amorphous Ga-Zn mixed oxide with a molar Ga-to-Zn ratio of 2:1, Zn atom (bonded to 4 O; to 3 O without the defect; 2.30 Å from the defect) at interstitial H (charge -1; as a hydroxyl; nearest metals Zn at 2.3 Å, Ga at 2.5 Å, Ga at 3.1 Å, Zn at 3.4 Å and Ga at 3.4 Å) by HSE06 on r2SCAN geometries (remark: such values missed their lab check; a learned potential made the glass; metals trap two of the electrons) -> ⁶⁷Zn quadrupole coupling C_Q (eQV_zz/h) 14.1 MHz
amorphous In-Zn mixed oxide with a molar In-to-Zn ratio of 1:3, Zn atom (bonded to 4 O at 1.96 to 2.01 Å), defect-free quenched configuration #5 by LAK on r2SCAN geometries (remark: such values missed their lab check; a learned potential made the glass) -> ⁶⁷Zn quadrupole coupling C_Q (eQV_zz/h) 20.3 MHz
a-In–Ga–Zn–O with cation ratio In:Ga:Zn = 5:1:6, Zn atom (bonded to 5 O; 3.57 Å from the defect) at an O vacancy holding two H (charge 0; as two H on metals; the missing O was bonded to 4 Zn; nearest metals Zn at 1.9 Å, Zn at 1.9 Å, Zn at 1.9 Å, Zn at 2.2 Å and Ga at 3.5 Å) by HSE06 on r2SCAN geometries (remark: such values missed their lab check; a learned potential made the glass) -> ⁶⁷Zn quadrupole coupling C_Q (eQV_zz/h) -25.5 MHz
amorphous In-Ga-Zn oxide (In:Ga:Zn = 4:1:1), Zn atom (bonded to 4 O at 1.90 to 2.06 Å), defect-free, quenched sample 5 by LAK on r2SCAN geometries (remark: such values missed their lab check; a learned potential made the glass) -> ⁶⁷Zn quadrupole coupling C_Q (eQV_zz/h) -22.8 MHz
amorphous In-Zn mixed oxide with a molar In-to-Zn ratio of 1:1, Zn atom (bonded to 4 O; 3.28 Å from the defect) at an O vacancy (charge +2; the missing O was bonded to 1 In and 3 Zn; nearest metals In at 1.9 Å, Zn at 2.2 Å, Zn at 2.6 Å, Zn at 3.0 Å and Zn at 3.3 Å) by LAK on r2SCAN geometries (remark: such values missed their lab check; a learned potential made the glass; includes a lasting rearrangement of the glass) -> ⁶⁷Zn quadrupole coupling C_Q (eQV_zz/h) 17.1 MHz
amorphous In-Ga-Zn oxide (In:Ga:Zn = 1:1:2), Zn atom (bonded to 4 O; 2.43 Å from the defect) at interstitial H (charge +1; as a hydroxyl; nearest metals Zn at 2.4 Å, In at 2.6 Å, In at 2.7 Å, Zn at 2.9 Å and Zn at 3.0 Å) by HSE06 on r2SCAN geometries (remark: such values missed their lab check; a learned potential made the glass; the sign means little, as η is near 1) -> ⁶⁷Zn quadrupole coupling C_Q (eQV_zz/h) -16.8 MHz
amorphous In-Zn mixed oxide with a molar In-to-Zn ratio of 1:2, Zn atom (bonded to 4 O; 3.92 Å from the defect) at an O vacancy holding two H (charge +2; as one H on metal and a hydroxyl; the missing O was bonded to 2 In and 1 Zn; nearest metals Zn at 1.9 Å, In at 2.0 Å, In at 2.0 Å, In at 3.2 Å and Zn at 3.9 Å) by r2SCAN meta-GGA (remark: such values missed their lab check; a learned potential made the glass) -> ⁶⁷Zn quadrupole coupling C_Q (eQV_zz/h) 22.2 MHz, EFG asymmetry parameter η 0.63
amorphous Ga-Zn oxide (Ga:Zn = 1:1), Zn atom (bonded to 4 O; 3.06 Å from the defect) at interstitial H (charge -1; as a hydroxyl; nearest metals Zn at 2.5 Å, Ga at 2.5 Å, Zn at 2.5 Å, Ga at 2.6 Å and Ga at 3.0 Å) by r2SCAN meta-GGA (remark: such values missed their lab check; a learned potential made the glass; metals trap two of the electrons; includes a lasting rearrangement of the glass) -> ⁶⁷Zn quadrupole coupling C_Q (eQV_zz/h) -4.6 MHz, EFG asymmetry parameter η 0.73
a-In–Ga–Zn–O with cation ratio In:Ga:Zn = 2:1:3, Zn atom (bonded to 4 O; 3.62 Å from the defect) at interstitial H (charge +1; as a hydroxyl; nearest metals Zn at 2.6 Å, Ga at 2.8 Å, In at 2.8 Å, In at 2.8 Å and Ga at 2.9 Å) by HSE06 on r2SCAN geometries (remark: such values missed their lab check; a learned potential made the glass; includes a lasting rearrangement of the glass) -> ⁶⁷Zn quadrupole coupling C_Q (eQV_zz/h) -29.9 MHz
amorphous In-Ga-Zn oxide (In:Ga:Zn = 1:2:1), Zn atom (bonded to 4 O; 3.96 Å from the defect) at an O vacancy holding two H (charge 0; as two H on metals; the missing O was bonded to 2 Ga and 1 Zn; nearest metals Zn at 1.7 Å, Ga at 1.9 Å, Ga at 2.1 Å, Ga at 3.1 Å and Zn at 3.3 Å) by HSE06 on r2SCAN geometries (remark: such values missed their lab check; a learned potential made the glass) -> ⁶⁷Zn quadrupole coupling C_Q (eQV_zz/h) 32.3 MHz
amorphous In-Zn mixed oxide with a molar In-to-Zn ratio of 1:5, Zn atom (neighbours O at 1.94, 1.96 and 2.03 Å; H at 1.70 Å; nearest metal Zn at 3.00 Å; 1.7 Å from the defect) at an O vacancy holding one H (charge -1; as H on metal; the missing O was bonded to 2 In and 2 Zn; nearest metals Zn at 1.8 Å, In at 2.3 Å, In at 2.4 Å, Zn at 2.7 Å and Zn at 3.6 Å) by LAK on r2SCAN geometries (remark: such values missed their lab check; a learned potential made the glass; it may ionize in a larger cell; metals trap two of the electrons, and in HSE06 such forms are almost never as stable as charge +1) -> ⁶⁷Zn quadrupole coupling C_Q (eQV_zz/h) 13.1 MHz, EFG asymmetry parameter η 0.65
a-In–Ga–Zn–O with cation ratio In:Ga:Zn = 5:1:3, Zn atom (bonded to 4 O; 3.76 Å from the defect) at an O vacancy holding one H (charge -1; as H on metal; the missing O was bonded to 3 In and 1 Zn; nearest metals In at 2.0 Å, In at 2.0 Å, Zn at 2.3 Å, In at 2.5 Å and In at 3.7 Å) by HSE06 on r2SCAN geometries (remark: such values missed their lab check; a learned potential made the glass; it may ionize in a larger cell; metals trap two of the electrons, and in HSE06 such forms are almost never as stable as charge +1) -> ⁶⁷Zn quadrupole coupling C_Q (eQV_zz/h) 18.9 MHz